Task: estimate the r2SCAN result for hexagonal CrPtAl (space group P63/mmc).
Answer: largest atomic moment 3.32 μB, magnetisation 0.00 T, size of the spin polarisation at Fermi level 0.00 % and lead of parallel spins over the best other order -282 meV per magnetic atom

Task: estimate the r2SCAN result for cubic GeSb12O20 (space group I23).
Answer: electronic permittivity 5.68, lowest optical vibration -51 cm⁻¹ and highest vibration at Γ, with the longitudinal shift 705 cm⁻¹

Task: estimate the Boltzmann equation in r2SCAN, with Ge's mass set to 28.1 result for trigonal GaGeO3 (space group P-31m) (temperature: 300, mass of: Ge, mass: 28.1).
Answer: share of the lattice thermal conductivity that is tunnelling between modes at 300 K by the Boltzmann equation in r2SCAN, with one element's mass changed 1.73 %, share of the heat-carrying phonons' scattering that is by four-phonon collisions at 300 K by the Boltzmann equation in r2SCAN, with one element's mass changed 3.1 %, free path beyond which half of the heat is carried at 300 K by the Boltzmann equation in r2SCAN, with one element's mass changed 209.9 nm, lattice thermal conductivity along a at 300 K by the Boltzmann equation in r2SCAN, with one element's mass changed 30.06 W/(m K), lattice thermal conductivity along b at 300 K by the Boltzmann equation in r2SCAN, with one element's mass changed 30.06 W/(m K) and lattice thermal conductivity along c at 300 K by the Boltzmann equation in r2SCAN, with one element's mass changed 22.02 W/(m K)

Task: estimate the r2SCAN result for trigonal CaAl2Si2 (space group P-3m1).
Answer: magnetic moment 0.00 μB/atom

Q: What does r2SCAN give for the (001) surface of triclinic Ni7PtSi8 (space group P-1) (non-spin-polarized)?
A: The surface energy is 1.89 J/m2.

Task: estimate the Meep, on r2SCAN result for cubic Pt2HfIn (space group Fm-3m).
Answer: wire-grid extinction ratio at 365 nm 28.2 dB and wire-grid transmittance at 365 nm 66 %

Task: estimate the r2SCAN with independent particles and HSE06's gap, at 589 nm result for SrAuO2 (space group C2/m) (gap: HSE06, wavelength: 589, thickness: 500).
Answer: refractive index at 589 nm, if that lies below the direct gap 2.44 and birefringence at 589 nm, if that lies below the direct gap 0.454

Q: What does HSE06 with spin-orbit coupling where it matters, at 300 K give for triclinic Bi3SbO7 (space group P-1)?
A: The density-of-states mass of the holes in HSE06 is 5.40 mₑ and the density-of-states mass of the electrons in HSE06 is 1.58 mₑ.

Q: What does r2SCAN give for trigonal Co4Ni7Cu (space group P-3m1)?
A: The share of the positive part of the expansion at 300 K that modes with a negative Grüneisen parameter cancel, by r2SCAN is 0.00 %, the mean linear thermal expansion at 300 K in the full quasi-harmonic approximation by r2SCAN is 12.6 10⁻⁶/K and the thermal stress on silicon for each kelvin (from the expansion by r2SCAN) is 3.40 MPa/K.

Q: What does AMSET without the carriers' screening of phonons (r2SCAN's bands fitted to HSE06's, with spin-orbit coupling) give for chalcopyrite-type ZnGeP2?
A: The mobility of electrons at 600 K by AMSET is 167 cm²/(V s), the peak power factor with electrons at 600 K by AMSET is 74.8 μW/(cm K²), the Seebeck coefficient with 10¹⁹ electrons per cm³ at 600 K by AMSET is -404 μV/K, the peak figure of merit with electrons at 600 K for an assumed lattice is 1.57, the mobility of electrons at 600 K by AMSET along the second-best axis is 137 cm²/(V s) and the rate at which polar phonons scatter electrons in the pure crystal at 600 K is 23.2 per ps.

Task: estimate the HSE06 result for orthorhombic Pb2Pa2O7 (space group Cmmm).
Answer: static dielectric constant 33.4

Task: estimate the r2SCAN result for Mg2RuSn (space group P63/mmc).
Answer: spin polarisation of the current, negative for the minority spin 0.00 %, lowest plasma frequency of any direction 3.34 eV, highest plasma frequency of any direction 4.94 eV, resistivity times mean free path 13.6 10⁻¹⁶ Ω m², resistivity times mean free path, along the best axis 12.2 10⁻¹⁶ Ω m² and resistivity times mean free path, along the worst axis 17.5 10⁻¹⁶ Ω m²

Q: What does r2SCAN+rVV10 give for cubic Sc4SiTe3 (space group Pm-3m)?
A: The magnetic moment is 0.00 μB/atom.

Q: What does PBE0 give for PbZrO4 (space group I41/a)?
A: The static dielectric constant is 83.8.

Q: What does Meep, on r2SCAN+rVV10 with the gap of HSE06 give for Ag2MgSiSe4 (space group I-42m)?
A: The wire-grid extinction ratio at 193 nm is 35.5 dB and the wire-grid transmittance at 193 nm is 25 %.

Q: What does anisotropic Eliashberg theory in r2SCAN give for monoclinic Zr2Ti3Si4 (space group P21/c)?
A: The superconducting temperature by anisotropic Eliashberg theory in r2SCAN, with any correction for spin-orbit coupling is 0.0 K.